Simulation summary

With transition-state theory on optB88-vdW//r²SCAN+rVV10, we obtain for the reaction O-H* + Ru(acac)2(CO)2 → O-Ru(acac)(CO)2* + Hacac (Ru(acac)2(CO)2 = bis(acetylacetonato)dicarbonylruthenium) at a full inhibitor layer of bis(dimethylamino)dimethylsilane (bound by SiMe2(NMe2)2 + H* → SiC4H12N* + C2H7N; 2.1 per nm²), less one molecule per cell, on amorphous SiO2 with 4.1 OH per nm² (1.45 nm² cell, gas at 10 Pa) (remark: not checked against measurements; one patch of a glass that a learned potential made; the reference layer relaxed to a lower form; the slab has a lower form; with estimated vibrations) a log10(r_net / s⁻¹) per site at 150 °C, competing reactions neglected of -10.1, a log10(r_net / s⁻¹) per site at 250 °C, competing reactions neglected of -6.9 and a log10(r_net / s⁻¹) per site at 350 °C, competing reactions neglected of -6.3. With transition-state theory on optB88-vdW//r²SCAN+rVV10, we obtain for the reaction [C2H5O]* + Ru(chd)(CO)3 → [C2H5O]Ru(chd)(CO)2* + CO (Ru(chd)(CO)3 = tricarbonyl(1,3-cyclohexadiene)ruthenium) at a full inhibitor layer of ethanol (bound by EtOH → C2H5O* + ½ H2; 5.7 per nm²), less one molecule per cell, on clean Ru(0001) (surface cell area 1.57 nm², p = 10 Pa) (remark: not checked against measurements; a spectator ligand has slipped on or left its metal; from a constrained structure, not a true saddle; the top may be a constrained point on the way into the layer; with estimated vibrations) a log10(r_net / s⁻¹) per site at 150 °C, competing reactions neglected of -5.5, a log10(r_net / s⁻¹) per site at 250 °C, competing reactions neglected of -4.9 and a log10(r_net / s⁻¹) per site at 350 °C, competing reactions neglected of -4.4. With transition-state theory on optB88-vdW//r²SCAN+rVV10, we obtain for the reaction O-H* + MoO2Cl2 → O-MoO2Cl* + HCl at a full inhibitor layer of butylphosphonic acid (bound by BuPO3H2 + OH* → PC4H10O3* + H2O; 3.3 per nm²) on amorphous HfO2 with 6.7 OH/nm² (surface cell area 1.19 nm², p = 10 Pa) (remark: not checked against measurements; one patch of a glass that a learned potential made; with estimated vibrations) a log10(r_net / s⁻¹) per site at 250 °C, competing reactions neglected of -2.1, a log10(r_net / s⁻¹) per site at 400 °C, competing reactions neglected of -1.8 and a log10(r_net / s⁻¹) per site at 550 °C, competing reactions neglected of -1.6. Calculations on the reaction MoO2Cl2 → MoO2Cl2* (between the inhibitors) at a full inhibitor layer of pyridine (bound by pyridine → C5H4N* + ½ H2; 4.7 per nm²), less one molecule per cell, on clean W(110) (surface cell area 1.48 nm², p = 10 Pa) with transition-state theory on rev-vdW-DF2//r²SCAN+rVV10 (remark: not checked against measurements; from a constrained structure, not a true saddle; the inhibitors move aside, over an unknown barrier; the top may be a constrained point on the way into the layer; with estimated vibrations) yield a log10(r_net / s⁻¹) per site at 250 °C, competing reactions neglected of 1.3, a log10(r_net / s⁻¹) per site at 400 °C, competing reactions neglected of 3.8 and a log10(r_net / s⁻¹) per site at 550 °C, competing reactions neglected of 4.0. With transition-state theory on optB88-vdW//r²SCAN+rVV10, we obtain for the reaction [C6H5N]H* + MoCp2H2 → [C6H5N]MoH(C5H5)2* + H2 (MoCp2H2 = bis(cyclopentadienyl)dihydridomolybdenum) at a full inhibitor layer of aniline (bound by aniline → C6H6N* + ½ H2; 4.5 per nm²), less one molecule per cell, on bare TiN(100) (1.78 nm² cell, gas at 10 Pa) (remark: not checked against measurements; a higher saddle may lie on the way; a spectator ligand has slipped on or left its metal; an unconfirmed saddle; other bonds change too; with estimated vibrations) a log10(r_net / s⁻¹) per site at 150 °C, competing reactions neglected of -35.0, a log10(r_net / s⁻¹) per site at 250 °C, competing reactions neglected of -28.5 and a log10(r_net / s⁻¹) per site at 350 °C, competing reactions neglected of -24.0. With transition-state theory on r²SCAN+rVV10, we obtain for the reaction Mo(CO)6 → MoC6O6(NH2)* (in which the surface's Si-N bond parts, with what it took from the surface in brackets) at a full inhibitor layer of butyltrihydroxysilane (bound by Si(nBu)(OH)3 + NH2* → SiC4H11O3* + NH3; 3.4 per nm²) on a-Si3N4 surface bearing 4.3 NH2 groups and 4.3 NH groups per nm² (surface cell area 1.16 nm², p = 10 Pa) (remark: not checked against measurements; from a constrained structure, not a true saddle; its edge-sharing tetrahedra may be unusually reactive; one patch of a glass that a learned potential made; the final products' energy is unknown; the slab has a lower form; with estimated vibrations) a log10(r_net / s⁻¹) per site at 150 °C, competing reactions neglected of -45.8, a log10(r_net / s⁻¹) per site at 250 °C, competing reactions neglected of -37.1 and a log10(r_net / s⁻¹) per site at 350 °C, competing reactions neglected of -31.2. Calculations on the reaction [C4H9O3P]H* + MoF6 → [C4H9O3P]MoF5* + HF at a full inhibitor layer of butylphosphonic acid (bound by BuPO3H2 + OH* → PC4H10O3* + H2O; 5.4 per nm²), less one molecule per cell, on amorphous Al2O3 with 7.2 OH per nm² (1.11 nm² cell, gas at 10 Pa) with transition-state theory on HSE06-D3(BJ)//r²SCAN+rVV10 (remark: not checked against measurements; from a constrained structure, not a true saddle; one patch of a glass that a learned potential made; the reference layer relaxed to a lower form; the slab has a lower form; with estimated vibrations) yield a log10(r_net / s⁻¹) per site at 250 °C, competing reactions neglected of -1.9, a log10(r_net / s⁻¹) per site at 400 °C, competing reactions neglected of -1.8 and a log10(r_net / s⁻¹) per site at 550 °C, competing reactions neglected of -1.8.